DFT results

| Compound | Space group | System | Functional | Result | measured |
|---|---|---|---|---|---|
| CsRb2MgBr5 | Immm | (100) surface, 10.5 Å film | PBEsol | surface energy 0.17 J/m2 | - |
| VWZr₂C₄ | - | (11-20) surface slab, approximately 8 Å thick | HSE12s | density of states within about 0.2 eV of the Fermi level 0.264 states/eV per atom | - |
| HgCd₄S₅ | Imm2, #44 | - | PBEsol | lowest optical phonon at the zone centre (negative if imaginary) 27.91 cm⁻¹ | - |
| BiInAuNi₃ | P3m1, #156 | - | HSE06 | density of states within about 0.4 eV of the Fermi level 0.354 states/eV per atom | - |
| TiSc₄O₄Se₄ | C2/m, #12 | (1 1 0) surface, d_slab = 10.1 Å | PBEsol | surface energy 0.81 J/m2 | - |
| SnZn₂Pd₄Ge | P4/mmm, #123 | Cd on the Zn site (8-fold site), on 1 of 8 sublattice sites | r²SCAN | density of states within about 0.4 eV of the Fermi level 0.366 states/eV per atom | - |
| 15R-SiC | R3m, #160 | - | r2SCAN+D3(BJ)-ATM | calculated widest gap near the Fermi level 2.326 eV; calculated gap between filled and empty levels 2.326 eV | band gap 3.0 eV (15R, indirect) |
| La₄Ge₂As | I-42d, #122 | Sb on the As site, on 1 of 4 sublattice sites | r²SCAN | substitution energy 0.59 eV | - |